Calculated properties

formula  case  functional  remark  decadic logarithm of the rate coefficient in s⁻¹ for reaction out of the adsorbed state at 250 °C
methylated amorphous SiO2 as a model for SiOCH, with 2.8 Si–CH3 nm⁻² and 1.4 OH nm⁻²  reaction O-H* + Ru(tmm)(CO)3 → O-Ru(CO)3(tmm·H)* (Ru(tmm)(CO)3 = tricarbonyl(trimethylenemethane)ruthenium) at a full inhibitor layer of butanoic acid (bound by nPrCOOH + OH* → C4H7O2* + H2O; 0.7 per nm²), 1.45 nm² supercell, gas pressure 10 Pa  transition-state theory on ωB97M-V//r²SCAN+rVV10  not checked against measurements; one patch of a glass that a learned potential made; the slab may have a lower form; with estimated vibrations  -13.2